crystal & system & method & remark & nitridation energy of the stoichiometric interface (relative to N₂ at 0 K, uncorrected) [eV per N added] \\
\hline
wurtzite Al₀.₆₇Sc₀.₃₃N(0001) capacitor with short-circuited Pt(111) electrodes & 8 cation planes thick, ordered alloy with zigzag chains of the rarer cation, fcc Pt strained to fit the film, single domain, with 1 N added for each outermost cation at its top interface, polarized away from the top interface & RPBE on r²SCAN+rVV10 geometries & not checked against measurements; an interface reacted; includes any change in the interface's reconstruction & 1.54 \\
zero-bias MIM junction of FE Hf₀.₅Zr₀.₅O₂(001) (Pca2_1) with W(110) on both sides & 8 cation planes thick, ordered alloy, bcc W strained to fit the film, abrupt single-domain model, polarization counted from cubic fluorite, with 1/2 N added for each outermost cation at its top interface, polarized toward the top interface & PBEsol on r²SCAN+rVV10 geometries & not checked against measurements; includes any change in the interface's reconstruction & -2.13 \\
wurtzite Al₀.₆₇Sc₀.₃₃N(0001) capacitor with short-circuited Mo(110) electrodes & 8 cation planes thick, ordered alloy with zigzag chains of the rarer cation, bcc Mo strained to fit the film, abrupt single-domain model, with 2/3 N added for each outermost cation at its top interface, polarized toward the top interface & PBEsol on r²SCAN+rVV10 geometries & not checked against measurements; includes any change in the interface's reconstruction & -1.88 \\
a shorted capacitor of polar (Pca21) Hf0.5Zr0.5O2 (001) between Mo(110) electrodes & 8 cation planes thick, ordered alloy, bcc Mo strained to fit the film, abrupt single-domain model, polarization counted from cubic fluorite, with 1/2 N added for each outermost cation at its top interface, polarized away from the top interface & r²SCAN+rVV10 & not checked against measurements; includes any change in the interface's reconstruction & -2.01 \\
wurtzite Al₀.₆₇Sc₀.₃₃N(0001) capacitor with short-circuited Al(111) electrodes & 8 cation planes thick, ordered alloy with zigzag chains of the rarer cation, fcc Al strained to fit the film, abrupt single-domain model, with 1/3 N added for each outermost cation at its top interface, polarized away from the top interface & LDA on r²SCAN+rVV10 geometries & not checked against measurements; an electrode reconstructed; an electrode reconstructed in the reference capacitor; includes any change in the interface's reconstruction & -2.88 \\
hexagonal wurtzite Al₀.₆₇Sc₀.₃₃N(0001) slab between the Ti-terminated (111) surfaces of two TiN electrodes shorted together & 8 cation planes thick, ordered alloy with zigzag chains of the rarer cation, rock-salt TiN strained to fit the film, abrupt single-domain model, with 2/3 N added for each outermost cation at its top interface, polarized toward the top interface & PBEsol on r²SCAN+rVV10 geometries & not checked against measurements; the electrode is strained by up to 5.6%; includes any change in the interface's reconstruction & -2.52 \\
(001)-oriented polar orthorhombic Hf₀.₅Zr₀.₅O₂ (space group Pca2_1) between short-circuited titanium-terminated TiN(111) electrodes & 8 cation planes thick, ordered alloy, rock-salt TiN strained to fit the film, abrupt single-domain model, polarization counted from cubic fluorite, with 1/2 N added for each outermost cation at its top interface, polarized toward the top interface & LDA on r²SCAN+rVV10 geometries & not checked against measurements; the reference film became distorted at an interface; includes any change in the interface's reconstruction & -3.88 \\